Computed values

[r²SCAN molecular dynamics] reconstructed F-terminated a-HfO2 surface, recoil ejection of HfF from the surface, kick along the outward normal to the group HfF as a whole with ligands that it shared with its neighbours, which has 4 Hf-O, 2 Hf-F and 1 F-Hf bonds to the surface and whose Hf lies 3.49 Å below the highest atom, 1.19 nm² cell at 0 K, one trajectory after a recoil of 26.12 eV, the departing fragment being the kicked atoms with any ligands that hung on them, less any that have broken away (remark: a learned potential made the glass): μ of the departing fragment within its integration spheres at 231.98 fs = 0.00 μB, μ of the departing fragment within its integration spheres at 260.64 fs = 0.00 μB, μ of the departing fragment within its integration spheres at 292.29 fs = 0.01 μB